- cubic diamond (C), Hf<sub>C</sub> center, charge +1, spin 1/2, about Cs symmetry, nucleus: C with 4 C at 1.49 to 1.58 Å and 1 Hf at 2.54 Å, 1.49 Å from the atom with the most spin, mean of 2 alike: DFT-HSE06 principal ¹³C hyperfine coupling constant of smallest magnitude -0.98 MHz, intermediate-magnitude principal value of the ¹³C hyperfine tensor -9.40 MHz, A(¹³C) principal value (largest in magnitude) -10.6 MHz, core-polarization contribution to the ¹³C isotropic hyperfine coupling constant -1.55 MHz
- 4H-SiC, Ir<sub>Si</sub> center, 4H polytype, charge -2, spin 3/2, on the hexagonal site of Si, about C3v symmetry, nucleus: C with 3 Si at 1.82 to 1.83 Å and 1 Ir at 2.08 Å, 2.08 Å from the atom with the most spin: DFT-HSE06 principal ¹³C hyperfine coupling constant of smallest magnitude 1.00 MHz, intermediate-magnitude principal value of the ¹³C hyperfine tensor 1.00 MHz, A(¹³C) principal value (largest in magnitude) 8.81 MHz, core-polarization contribution to the ¹³C isotropic hyperfine coupling constant -3.19 MHz